Simulation summary

Formula & Space group & System & Functional & Remark & Substitution energy [eV] \\
\hline
trigonal CuHfSn & P31m & Zn replacing Cu, 1 out of 9 & SOGGA & doubtful: it includes the strain energy of another functional's geometry & 0.38 \\
orthorhombic CdFr$_{2}$Te$_{2}$ & Ibam & Cu replacing Cd, 1 out of 6 & DFT (r2SCAN) & - & 1.77 \\
tetragonal indium metal (In) & I4/mmm & substitutional Au, 1 out of 32 & rev-vdW-DF2 & doubtful: it includes the strain energy of another functional's geometry & -0.02 \\
CGaMo$_{2}$ MAX phase & - & Zn replacing Ga, 1 out of 8 & AM05 & doubtful: it includes the strain energy of another functional's geometry & 0.42 \\
monoclinic Al$_{7}$Cu$_{2}$Hf$_{3}$ & C2/m & Mn replacing Cu, 1 out of 6 & DFT (PBEsol) & - & 0.02 \\
MnCr2TiSe6 & R3 & Zn substituting for Cr (site 1 of 2), 1 in 6 & PET-OMat-S (machine-learned potential) & - & 0.34 \\
rhombohedral O$_{6}$Ta$_{3}$Ti & R$\bar{3}$ & Cl replacing O (4-fold site), 1 out of 24 & DFT (PBEsol) & - & 3.86 \\
monoclinic HfO$_{5}$W & Cc & Ta replacing W, 1 out of 4 & DFT (r2SCAN) & doubtful & -0.89 \\